Within r2SCAN+rVV10, BaScPt (P4/nmm) is found to have a quadrupole coupling size (Sc) of 8.37 MHz and a highest NQR line (Sc) of 1.79 MHz.

Within r2SCAN, MgNiAs (R-3m) is found to have a quadrupole coupling size (Ni) of 7.35 MHz and a highest NQR line (Ni) of 3.68 MHz.

Ti3NbGa2 (P4/mmm) was studied in r2SCAN, where its quadrupole coupling size (Ga) equals 9.79 MHz and its highest NQR line (Ga) equals 4.89 MHz.

Within r2SCAN, CaMn2P2 (P-3m1) is found to have a quadrupole coupling size (Mn) of 6.28 MHz, a highest NQR line (Mn) of 1.69 MHz, a field gradient Vzz (P) of -0.69 ×10²¹ V/m² and a field gradient's asymmetry (P) of 0.83.